Calculated properties

Ge (space group Fd3̄m, No. 227), C substituting for Ge at the (111) coherent twin boundary, charge 0, relative to its site in the bulk
functional: r2SCAN (VASP)
remark: not checked against measurements
relative energy of the site with local hexagonal stacking at a distance of 1.2 Å from the middle of the fault: 0.042 eV
segregation energy in a cubic-stacked layer 2.1 Å from the fault centre: -0.012 eV
segregation energy in a cubic-stacked layer 4.5 Å from the fault centre: 0.008 eV
segregation energy in a cubic-stacked layer 5.3 Å from the fault centre: -0.005 eV

GaP (space group F4̄3m, No. 216), Sb substituting for P at the (111) coherent twin boundary, a rotation twin, charge 0, relative to its site in the bulk
functional: PBEsol on rescaled r2SCAN geometries (VASP)
remark: not checked against measurements
relative energy of the site with local hexagonal stacking 1.2 Å from the fault midplane on the cation-face side: -0.026 eV
E_site (cubic stacking, 2.0 Å from the fault midplane toward the anion face): -0.011 eV